BaLa2Co in R3m
functional: DFT (PBEsol)
electronic density of states near the Fermi level (within about 0.2 eV): 0.984 states/eV per atom
average band velocity magnitude at E<sub>F</sub>: 2.768 10⁵ m/s
Voigt–Reuss–Hill shear modulus: 8.88 GPa
Hill Young's modulus E<sub>H</sub>: 23.42 GPa
C11: 39.72 GPa
C12: 22.75 GPa

(11-20)-oriented rhombohedral CsClF<sub>6</sub> surface in R-3m, slab thickness = 5.7 Å
functional: SG4
remark: doubtful: it includes the strain energy of another functional's geometry
surface energy per unit area: 0.0 J/m2

tetragonal NaMg<sub>2</sub>AlS<sub>4</sub> in I-42m
functional: HISS
effective mass of electrons: 0.29 m_0

tetragonal MgSc<sub>2</sub>Zn in P4mm
functional: hybrid DFT (HSE06)
electronic density of states near the Fermi level (within about 0.2 eV): 0.607 states/eV per atom
average band velocity magnitude at E<sub>F</sub>: 4.615 10⁵ m/s

monoclinic W<sub>4</sub>Te<sub>3</sub>S<sub>5</sub> in Pm
functional: vdW-DF2
remark: doubtful: it includes the strain energy of another functional's geometry
E<sub>mix</sub> (ref. WTe<sub>2</sub> and WS<sub>2</sub>, both Pmn21): -11.55 meV atom⁻¹

TaNb2Ge2 in P4/mbm, (100) surface, 10.2 Å film
functional: WC
work function Φ: 4.1 eV

Ca2AgO6At in R3, neutral At-on-Ag antisite, 40-atom cell, from the pure elements
functional: DFT (PBEsol)
ΔE<sub>f</sub>: -1.8 eV

(110)-oriented tetragonal FePd<sub>2</sub>Cu surface in P4/mmm, slab thickness = 7.7 Å
functional: DFT (r2SCAN)
mean distance to the closest neighbouring atom: 2.568 angstrom
vertical distance between the film's topmost and bottommost nuclei: 5.897 angstrom
shortest nearest-neighbor distance: 2.523 angstrom

WPt2Ge3 in Pmc21
functional: r2SCAN+SOC
electronic density of states near the Fermi level (within about 0.4 eV): 0.227 states/eV per atom

(010)-oriented orthorhombic In<sub>2</sub>TeMoO<sub>8</sub> surface in Cmmm, slab thickness = 3.5 Å
functional: mBEEF
remark: doubtful
work function Φ: 4.9 eV

orthorhombic Ti<sub>7</sub>VSi<sub>8</sub> in Pmmm, titanium-site manganese (site 5 of 5), 1 in every 14 substituted
functional: DFT (PBEsol)
electronic density of states near the Fermi level (within about 0.4 eV): 0.658 states/eV per atom
spin polarization around the Fermi energy: 0.67 %
total magnetic moment per cell: 2.649 Bohr magnetons
max. atomic spin moment m<sub>s</sub>: 2.328 Bohr magnetons

RbICl in P-1, Cs substituting for Rb, 1 in 10
functional: hybrid DFT (HSE06)
lattice constant a: 4.723 angstrom
lattice parameter b: 4.725 angstrom
unit cell dimension c: 11.94 angstrom
average distance from the impurity site to the 5 nearest atoms: 3.481 angstrom
atomic volume change ΔΩ/Ω<sub>0</sub>: 1.171 %

hexagonal SrHf<sub>3</sub>N<sub>4</sub> in P6<sub>3</sub>/mmc, neutral nitrogen vacancy defect (3-fold site), 48 atoms/cell
functional: DFT (r2SCAN)
electronic density of states near the Fermi level (within about 0.4 eV): 0.260 states/eV per atom

tetragonal Sc<sub>4</sub>CSb<sub>2</sub> in I4/mmm
functional: DFT (LDA)
electronic density of states near the Fermi level (within about 0.4 eV): 0.750 states/eV per atom

FeRh4AuGa2 in P4/mmm, neutral Rh-on-Ga antisite (next to 4 Fe and 8 Rh), 32-atom cell
functional: DFT (r2SCAN)
remark: doubtful: it relaxed to a cell whose proportions differ from the given one's by over 8%
electronic density of states near the Fermi level (within about 0.4 eV): 0.598 states/eV per atom
spin polarization around the Fermi energy: -23.09 %
total magnetic moment per cell: 21.07 Bohr magnetons
max. atomic spin moment m<sub>s</sub>: 3.469 Bohr magnetons

(010)-oriented orthorhombic Rb<sub>2</sub>AgNbS<sub>4</sub> surface in Fddd, slab thickness = 13.5 Å
functional: hybrid DFT (HSE06)
mean distance to the closest neighbouring atom: 2.580 angstrom
vertical distance between the film's topmost and bottommost nuclei: 12.51 angstrom
shortest nearest-neighbor distance: 2.264 angstrom